DFT results

PtAl4Ge, (101) film, about 14 Å thick (on the ordered crystal's own axes), with Ga for the outermost Al by r²SCAN -> density of states within about 0.2 eV of the Fermi level 0.254 states/eV per atom
Co₄MnNi₂ (Cm) by MEAM (force field) -> volume 11 Å³/atom
AsP₃, substitutional Te impurity at the As site in a sheet, 1 out of 12 by r²SCAN+rVV10 (remark: doubtful) -> electron affinity 4.3 eV
AgO₂Pd (P2/m), (001)-oriented surface, slab thickness = 14.0 Å by PBEsol+DMFT -> largest lasting moment of a d shell in the paramagnet 0.510 μB, largest instantaneous moment of a d shell 1.176 μB, mass enhancement of the quasiparticles 1.619